{"compound": "Ba3In2Bi3Sb", "space_group": "Cm", "method": "AM05", "remark": "doubtful: it includes the strain energy of another functional's geometry", "energy of mixing from Ba3In2Bi4 and Ba3In2Sb4 in the C2/m structure [meV/atom]": 0.586}
{"compound": "Ba3In2BiSb3", "space_group": "Cm", "method": "AM05", "remark": "doubtful: it includes the strain energy of another functional's geometry", "energy of mixing from Ba3In2Bi4 and Ba3In2Sb4 in the C2/m structure [meV/atom]": 0.006}